Simulation summary

Formula; Space group; Method; Remark; Energy of mixing from ScHfPt6 and ScHfPd6 in the P4/mmm structure [meV/atom]
Pt3Pd9Hf2Sc2; I4/mmm; MS0; doubtful: it includes the strain energy of another functional's geometry; -9.326